Relaxed structures from a DFT study of the reaction CHCHCHCC* → CHCHCH* + C2* on Ni-terminated δ-Ni2Si(100) (axes b < a < c) precovered with 19.1 Si per nm²

They can include metastable forms and reference structures, such as a clean host or a free molecule. Learned potentials proposed many of the starting structures, and made any amorphous part.

A slab (Ni48Si44), relaxed in rev-vdW-DF2 with the first 32 atoms held:
92
Lattice="10.2355 0 0 -0.551 10.2207 0 0 0 27.5" pbc="T T F"
Ni 0.311 1.679 6
Ni 7.85 4.234 6
Ni 5.154 6.789 6
Ni 2.457 9.344 6
Ni 4.737 0.949 6.646
Ni 2.041 3.504 6.646
Ni 9.58 6.059 6.646
Ni 6.883 8.614 6.646
Si 9.008 0.055 6.872
Si 6.311 2.61 6.872
Si 3.615 5.165 6.872
Si 0.918 7.72 6.872
Si 2.542 1.332 7.232
Si -0.155 3.887 7.232
Si 7.384 6.443 7.232
Si 4.687 8.998 7.232
Ni 8.507 2.226 7.459
Ni 5.81 4.782 7.459
Ni 3.114 7.337 7.459
Ni 0.417 9.892 7.459
Ni 6.777 0.401 8.104
Ni 4.081 2.956 8.104
Ni 1.384 5.511 8.104
Ni 8.923 8.067 8.104
Ni 0.762 2.154 8.508
Ni 8.3 4.709 8.508
Ni 5.604 7.264 8.508
Ni 2.907 9.819 8.508
Ni 9.268 0.329 9.154
Ni 6.571 2.884 9.154
Ni 3.874 5.439 9.154
Ni 1.178 7.994 9.154
Si 4.981 1.205 9.227
Si 2.3 3.79 9.347
Si 9.838 6.332 9.309
Si 7.154 8.888 9.346
Si 8.786 2.51 9.682
Si 6.078 5.076 9.682
Si 3.394 7.597 9.713
Si 0.662 10.186 9.714
Ni 2.8 1.617 9.908
Ni 7.643 6.725 9.95
Ni 4.958 9.271 9.908
Ni 0.113 4.161 9.95
Ni 7.321 0.834 10.636
Ni 4.483 3.523 10.636
Ni 1.888 6.003 10.656
Ni 9.386 8.597 10.656
Ni 2.388 9.271 11.023
Ni 0.168 1.622 11.133
Ni 7.845 4.228 11.056
Ni 5.104 6.645 11.132
Ni 4.726 0.936 11.498
Si 6.316 2.616 11.569
Ni 9.59 6.071 11.59
Ni 2.001 3.437 11.671
Ni 6.819 8.571 11.669
Si 0.881 7.681 11.971
Si 8.919 0.012 12.071
Si 2.492 1.258 12.127
Si 3.576 5.074 12.07
Si 4.617 8.943 12.127
Si 10.02 3.866 12.187
Si 7.366 6.382 12.187
Ni 3.136 7.304 12.63
Ni 0.384 9.912 12.628
Ni 5.869 4.728 12.848
Ni 8.447 2.283 12.851
Ni 6.632 0.361 13.195
Ni 4.056 2.809 13.192
Ni 1.376 5.451 13.152
Ni 8.863 8.057 13.152
Si 2.265 9.143 13.703
Si 4.433 0.628 13.936
Si 8.024 4.419 13.904
Si 0.097 1.452 14.014
Si 6.277 2.572 13.992
Si 4.939 6.565 14.014
Si 1.704 3.251 14.132
Si 6.648 8.268 14.135
Si 9.62 6.103 14.197
Si 2.686 6.793 14.918
Si -0.104 9.435 14.916
Si 8.062 1.397 15.229
Si 5.003 4.294 15.219
Si 3.455 2.508 15.528
Si 5.808 9.976 15.534
Si 1.128 5.108 15.592
Si 8.533 7.791 15.593
Si 7.226 3.582 16.04
Si 1.895 8.752 16.147
Si 4.148 0.333 16.399
